DFT results

Within DFT (LDA), ordered Mg1.5Zn0.5Pt3Si in R3m (remark: doubtful: it includes the strain energy of another functional's geometry) is found to have an alloy formation enthalpy from the R-3m parent compounds Mg2Pt3Si and Zn2Pt3Si of -8.111 meV atom⁻¹. Within DFT (PBEsol), the (110) face of Zr5Ru4Cu in P4/mmm (9.1 Å thick film) is found to have an E_surf of 2.13 J/m². Ta7MoSi4 in Imma (far configuration) was studied in MS0 (remark: doubtful: it includes the strain energy of another functional's geometry), where its energy of the pair relative to the two isolated defects equals -0.019 eV. Within DFT (r2SCAN), Sb substituting for P (SbP) (next to 3 Nb and 3 Ta) in Ta2Nb4As3P3 in C2 (substituted fraction x = 1/9) is found to have a ΔE_sub of 2.53 eV. ordered Hf0.5Ti0.5Si2 in Pmma was studied in PET-OMat-S (machine-learned potential), where its lowest zone-center optical phonon frequency (negative if imaginary) equals 84.15 1/cm. Within HSE03, the (100) surface of CdZn4O5 in I-4 (3.7 Å film) (remark: doubtful: it includes the strain energy of another functional's geometry) is found to have an E_surf of 1.75 J/m². Within DFT (r2SCAN), Rb substituting for K in KCuC2 in P42/mmc (1 in 8) is found to have a unit-cell parameter a of 4.889 angstrom, a c of 7.638 angstrom, an average nearest-neighbor distance at the 8-coordinate dopant site of 3.239 angstrom and a ΔV_atom/V_atom of 1.290 %. SrPd2SnP in Fmm2 was studied in PBEsol+DMFT, where its maximum dynamically screened moment of a d shell in the paramagnetic state equals 0.014 μB, its highest instantaneous on-site magnetic moment of the d electrons equals 0.678 μB and its QP mass enhancement equals 1.013. A neutral N vacancy (next to 2 In and 4 Sc) in ScInN2 in Pmmm (24-atom cell, from the pure elements) was studied in DFT (LDA) (remark: doubtful: it includes the strain energy of another functional's geometry), where its energy of formation equals 3.16 eV. Within AM05, the (010) face of ZrTi2Nb6 in C2/m (6.9 Å thick film) is found to have a density of states N(E) averaged over approximately E_F ± 0.2 eV of 1.423 states/eV per atom. Neutral antisite Mg on the Ge sublattice (MgGe) in MgAl2GeN4 in Pm (32-site supercell, all Δμ = 0 relative to the elemental phases) was studied in SevenNet-0 (machine-learned potential), where its energy of formation equals 1.46 eV. Within DFT (r2SCAN), the (11-20) face of Hf2InN in R3m (8.0 Å thick film) is found to have an E_surf of 1.84 J/m². Within vdW-DF3-opt1, the (11-20) face of ordered AlAs0.5Sb0.5 in P3m1 (4.2 Å thick film) is found to have an ionisation energy of 5.60 eV. Within rVV10, U2Co3Si in P63/mmc is found to have a density of states N(E) averaged over approximately E_F ± 0.4 eV of 1.525 states/eV per atom, a spin polarisation near the Fermi level of 10.08 % and a largest atomic spin magnetic moment of 0.347 μB. PdPt3Ge2 in Pmc21 was studied in DFT (PBEsol), where its lowest zone-center optical phonon frequency (negative if imaginary) equals 47.96 1/cm. Pd2Au2Bi in P4/mbm was studied in DFT (PBEsol) (remark: without LO-TO splitting), where its ω_max(Γ) equals 193 1/cm. A neutral vacancy on the Pb sublattice (VPb) (site 2 of 2) in Pb3Zr2TiO9 in Amm2 (30-site supercell, all Δμ = 0 relative to the elemental phases) was studied in hybrid DFT (HSE06) (remark: doubtful: it includes the strain energy of another functional's geometry), where its energy of formation equals 5.35 eV. Within DFT (PBEsol), the (10-10) face of Mn5Rh in P-62m (7.5 Å thick film) (remark: doubtful) is found to have an average nearest-neighbour interatomic distance of 2.412 angstrom, a film thickness measured between the outermost atomic centers of 6.762 angstrom and a smallest interatomic separation of 2.347 angstrom. Within DFT (PBEsol), a neutral Nb vacancy in Nb2PtSi2 in P4/mbm (30-atom cell, from the pure elements) is found to have an energy of formation of 1.63 eV. Within DFT (r2SCAN), cubic elpasolite Cs2KInCl6 is found to have a volume of 33.0 Å^3/atom. Ag2CuInS4 in I-4 was studied in r2SCAN+D3(BJ)-ATM, where its computed E_g equals 0.00 eV. Within DFT (r2SCAN), the (001) face of CrNi2 in I4/mmm (16.0 Å thick film) is found to have a density of states N(E) averaged over approximately E_F ± 0.2 eV of 1.159 states/eV per atom. Within BLYP, the (11-20) face of Ga4NP2Sb in P3m1 (7.6 Å thick film) (remark: doubtful: it includes the strain energy of another functional's geometry) is found to have an E_surf of -0.04 J/m². Within r2SCAN+rVV10, Fe substituting for Ge (FeGe) in orthorhombic germanium monoselenide (substituted fraction x = 1/16) (remark: doubtful: two programs disagree under rVV10) is found to have a computed E_LUMO − E_HOMO of 0.865 eV. YZnRhGe2 in I-4m2 was studied in DFT (r2SCAN), where its density of states N(E) averaged over approximately E_F ± 0.2 eV equals 0.357 states/eV per atom. Within PET-OMat-S (machine-learned potential), In substituting for Fe (InFe) in edgarite (Nb3FeS6) in P6322 (substituted fraction x = 1/4) is found to have a ΔE_sub of -0.30 eV. Within hybrid DFT (HSE06), As substituting for P (AsP) in BSi2P in I-42d (substituted fraction x = 1/16) is found to have a computed maximum bandgap in the neighbourhood of the Fermi energy of 0.914 eV and a computed E_LUMO − E_HOMO of 0.914 eV. Within optPBE-vdW, Ti2N2S in Cmc21 (remark: doubtful: it includes the strain energy of another functional's geometry) is found to have an E_f of -1.39 eV/atom. Within vdW-DF2, a neutral F interstitial in Mg2HgZnS4 in P3m1 (32-atom cell) (remark: doubtful) is found to have a net spin magnetic moment per cell of 0.000 μB and a largest atomic spin magnetic moment of 0.000 μB. Within r2SCAN+rVV10, a neutral vacancy on the Hf sublattice (VHf) (site 2 of 2) in Hf3Co2Ni2Si5 in Pmm2 (24-site supercell, all Δμ = 0 relative to the elemental phases) (remark: doubtful: it includes the strain energy of another functional's geometry) is found to have an energy of formation of 3.18 eV. The (100) face of MnAgZn in P4/nmm (6.9 Å thick film) was studied in PET-OMat-S (machine-learned potential), where its E_surf equals 1.35 J/m². NaBaHgBi in F-43m was studied in PBEsol+D3(BJ) (remark: doubtful), where its hole conductivity effective mass (directional harmonic mean) equals 0.212 m0.